Formula	System	Theory	Remark	EB(Zr 3d5/2) (adsorbate-free surface E_vac = 0, calibrated to one experimental line) [eV]
monoclinic ZrO2(001) hydroxylated to 7.5 bridged OH groups/nm²	surface Zr atom (bonded to 6 O, and to O of the adsorbate; 1.1 Å below the adsorbate-free surface's top heavy atom) beside reacted acetylacetone (enol) (split into C5H7O2 (on Zr) and H (on O)), areal coverage of 0.93 per square nanometer	r2SCAN ΔSCF on r2SCAN+rVV10 geometries	its lab check passed, but had no case like this; its calibration, in a metal, may not carry over; other products may be lower; less sure for a transition metal in a compound	186.92